Computed values

wurtzite GaN, Ca-P pair (Ca_Ga–P_N), charge 0, spin 1/2, about C3v symmetry, nucleus: Ga with 4 N at 1.96 to 1.97 Å, 3.06 Å from the atom with the most spin
functional: HSE06
⁶⁹Ga nuclear quadrupole coupling eQV_zz/h: 1.12 MHz
quadrupolar asymmetry parameter ηQ: 0.00
Voronoi spin population of the atom: 0.001 electrons
l = 0 projected spin population in the atom's PAW sphere: -0.001 electrons
PAW-sphere p spin population of the atom: -0.004 electrons